Calculated properties

Q: What does ωB97M-V//ωB97X-D3(BJ) give for gaseous SnMe3(NiPr2) (name: (diisopropylamido)trimethyltin)?
A: The N 2p character of the vertically ionized orbital is 73 %, the C 2p character of the vertically ionized orbital is 18 %, the C 2s character of the vertically ionized orbital is 4 % and the r.m.s. radius of the orbital that loses an electron on vertical ionisation is 1.7 Å.

Q: What does ωB97M-V//ωB97X-D3(BJ) give for gaseous AlCl2(hmds) (name: (bis(trimethylsilyl)amido)dichloroaluminium)?
A: The N 2p character of the vertically ionized orbital is 61 %, the C 2p character of the vertically ionized orbital is 25 %, the Cl 3p character of the vertically ionized orbital is 4 % and the r.m.s. radius of the orbital that loses an electron on vertical ionisation is 2.0 Å.